Within r²SCAN, Fe substituting for Pt (3-fold site) in Pt2Pd4GeSi2 (P1) (1 in 6) is found to have a density of states within about 0.4 eV of the Fermi energy of 0.218 states/eV per atom, a spin polarisation in the vicinity of the Fermi level of -17.56 %, a net μ_spin per cell of 2.852 μB and a max. atomic spin moment m_s of 3.036 μB.

The (11-20) surface of Ta2RuNiSi2 (R3m) (8.1 Å film) was studied in HISS (remark: doubtful: it includes the strain energy of another functional's geometry), where its γ_surf equals 2.8 J/m².

Within r²SCAN, a P-on-Te substitution (PTe) (site 5 of 6) in a sheet of Bi2SbGaTe6 (1 in every 12 substituted) (remark: doubtful) is found to have an electron work function of 5.3 eV.

Within r²SCAN+rVV10, a sheet of NbCo2Te3 (P21/m) (1 layer) is found to have a cleaving energy of 0.4 J/m².

chalcopyrite InAgSe2(110) surface (I-42d, #122) (d_slab = 6.4 Å) was studied in r²SCAN, where its γ_surf equals 0.3 J/m².

IrRuLaB2(100) surface (I-4m2, #119) (d_slab = 3.9 Å) was studied in GGA-PBEsol, where its electron work function equals 4.7 eV.

Ni3Pt(010) surface (C2/m, #12) (d_slab = 6.5 Å) was studied in GGA-PBEsol, where its net magnetization equals 0.6 μ_B/atom.

A neutral vacancy on the Bi sublattice (VBi) in BiYO2F2 (P-4m2, #115) (calculated in a cell of 24 atoms) was studied in r²SCAN, where its net μ_spin per cell equals 1 μB and its max. atomic spin moment m_s equals 0.091 μB.

A neutral vacancy on the Ba sublattice (VBa) (14-fold site) in Cu3Ba3Si2 (R-3m, #166) (32-atom supercell, elemental reference states) was studied in HSE06 (remark: doubtful: it includes the strain energy of another functional's geometry), where its defect formation energy equals 0.4 eV.

Within LDA, YbCeSe3 (Cmcm) is found to have a density of states within about 0.2 eV of the Fermi energy of 2.322 states/eV per atom.

Within HSE06, VCuRb2S4(010) surface (Fddd, #70) (d_slab = 16.6 Å) is found to have an ionisation energy of 4.9 eV.

Within PBEsol+SOC, N substituting for S (site 1 of 5) in Sn3PtS5Se3 (Pm) (1 in 10) is found to have a net μ_spin per cell of 0.913 μB, a max. atomic spin moment m_s of 0.460 μB and a maximum magnitude of the site-projected orbital moment of 0.004 μB.